Computed values

Q: What does r2SCAN+rVV10 give for a loss peak (mostly the Si-H stretch of SiH bonded to three Si) in the infrared difference spectrum (after less before, reacting groups only, field normal to the surface, 20 cm-1 line width) of the step Cl* + H* → HCl(g) (at the two atoms of one dimer (Si-Cl and Si-H)) on otherwise clean Si0.75Ge0.25(001)-2×1 (lateral cell size 2.4 nm²) (remark: not checked against measurements; the product may have lower forms)?
A: The per-cell reduction in infrared intensity IIR, from peak height as a single-line equivalent is 12 km/mol.

Q: What does r2SCAN with HSE06 band edges + a polaron self-interaction correction give for Gd on Si's site in HfSiO4 (I41/amd) (remark: a charge may not be stable; this method missed its lab check on levels)?
A: The zero-phonon energy for electron capture at a centre of charge 0 is 4.93 eV, the Franck–Condon shift for electron capture at charge 0 is 1.45 eV, the mean energy of the phonons coupled to electron capture by a center of charge 0 is 85 meV, the HR factor S, lower limit (e⁻ capture, charge state 0) is 17.1, the classical ΔEb for nonradiative electron capture at charge 0 is 2.08 eV and the PL band width W(300 K) for electron capture by the 0 state is 0.86 eV.

Task: estimate the harmonic transition-state theory on r2SCAN+rVV10//rev-vdW-DF2 result for SiH₃CH₃(a) → SiH₂CH₃(a) + H(a) on Si-terminated Mo₃Si(110) predosed to a coverage of 5.9 I atoms/nm² (simulation cell of 1.35 nm² in the surface plane) (remark: the same calculation in rev-vdW-DF2 missed its lab check on clean surfaces' barriers; the layer rearranges into a higher form than its reference, and a lower one may exist; getting through the layer probably has a higher barrier).
Answer: log10 kf(200 °C) in s⁻¹ 7.3, log10 kf(300 °C) in s⁻¹ 7.8, log10 kf(400 °C) in s⁻¹ 8.2, log10 of the backward rate constant in site⁻¹ s⁻¹ at 300 °C and unit coverages 11.3 and log10 of the reactive sticking probability at 300 °C, assuming no blocking by the layer -5.1

Task: estimate the r²SCAN result for N on O's site next to N on O's site in monoclinic HfO2 (P21/c) (on the O site with 3 Hf neighbours at a mean 2.08 Å and the O site with 3 Hf neighbours at a mean 2.08 Å, net spin 1 μB at charge +1 and 0 μB at charge 0) (remark: it has rearranged away from the named sites; one charge is never the lowest (negative U); the host also self-traps holes; from an extrapolated curve; such barriers missed their lab check, and real ones can be far lower).
Answer: classical hole trapping barrier from configuration-coordinate potential energy curves, defect charge 0 before capture 0.11 eV

Task: estimate the TASK on r2SCAN geometries result for heavily Ta-doped ZnO (P6₃mc) at a doping level of 5.9×10²⁰ cm⁻³ (1.39% of Zn replaced) (neutral dopants in a periodic supercell, lattice constants fixed at the undoped r2SCAN values, 3m site symmetry, without SOC) (remark: not checked against measurements; another form is close in energy, and other methods may prefer it).
Answer: relative band velocity at EF (doped/undoped, with the dopant-array band-folding correction) 0.90, spectral weight of the unfolded band at the Fermi surface 80 %, site-projected band weight on Ta (Fermi surface) 0.9 % and projected weight of the undoped band on the atom to be replaced, at the Fermi surface 0.7 %

Q: What does r2SCAN+rVV10 give for tungsten (100) surface, bare before adsorption, with 30.0 × 10¹⁴ F atoms/cm² adsorbed (lateral cell area of 0.80 nm²) (remark: a rebuilt layer, which a real surface needn't reach; r2SCAN+rVV10's magnetism here may be an artefact; this method missed its lab check on level shifts)?
A: The WF is 5.57 eV and the ΔWF vs. unmodified surface is 1.14 eV.

Task: estimate the PW6B95-D3(BJ)//ωB97X-D3(BJ) result for the pre-reactive complex for the protonolysis reaction Rh(NH₂)F₅ + NH₃ → Rh(NH₂)₂F₄ + HF in the gas phase (multiplicity: doublet) (remark: not checked against measurements; spin-contaminated).
Answer: 298 K enthalpy referenced to the isolated reactants -125.3 kJ/mol

Task: estimate the r2SCAN+rVV10 result for a sodium substitutional on aluminum in Al₂AsSb (#115) (ordered alloy).
Answer: dNN(Na–As) at q = -1 2.64 Å, displacement of Na from the lattice site in charge state -1 0.41 Å, dNN(Na–As) at q = -2 2.65 Å and displacement of Na from the lattice site in charge state -2 0.39 Å

Q: What does rev-vdW-DF2 give for the B adatom on the mixed Ni/Si-terminated NiSi(010) surface (axis convention b < a < c, θ(B) = 1.7 nm⁻², most favourable site) (remark: this method missed its lab check on pure metals)?
A: The ΔE_B = E(B*) + (3/2) E(H₂, gas) − E(*) − E(BH₃, gas) is -0.45 eV.

Task: estimate the ωB97M-V/SMD//B3LYP-D4 with no outer waters result for the aqueous conversion of [La(NO3)(OH)(H2O)6]⁺ (distorted dodecahedral, singlet, ligand bound by 1 O) to [La(NO3)(OH)(H2O)5]⁺ (dodecahedral, singlet, ligand bound by 2 O) (balanced by liquid water; ligand, in any protonation state: nitrate) (remark: not checked against measurements).
Answer: change in standard Gibbs free energy at 25 °C -15.0 kJ/mol

Task: estimate the transition-state theory with Eckart tunneling on CCSD(T)//ωB97X-D3(BJ) result for the gas-phase ligand exchange via proton transfer RuCl₄ + HN(CH₃)₂ → Ru(N(CH₃)₂)Cl₃ + HCl (remark: the same calculation in ωB97M-V missed its lab check on rates; a ground state's spin is unsure; its basis overbinds saddles with such heavy atoms, so the barrier is probably too low).
Answer: log₁₀[k∞(100 °C)/(cm³ molec⁻¹ s⁻¹)] -14.9, log₁₀[k∞(200 °C)/(cm³ molec⁻¹ s⁻¹)] -14.7, log₁₀[k∞(300 °C)/(cm³ molec⁻¹ s⁻¹)] -14.6 and log₁₀[k∞(400 °C)/(cm³ molec⁻¹ s⁻¹)] -14.4

Q: What does ωB97M-V/SMD//B3LYP-D4 give for SiF₃–OSi(OH)F₂ + H2O (aqueous Si–O cleavage assisted by H₃PO₄, SiO₂ cluster model) (associative attack at 1 molar etchant, with 3 more water molecules included explicitly) (remark: this method missed its lab check; in ωB97M-V/SMD it lies below a neighboring minimum, so is no barrier from that side)?
A: The ΔG‡ for H transfer via TS3 measured from the separated reactants at 25 °C is 30.6 kJ/mol.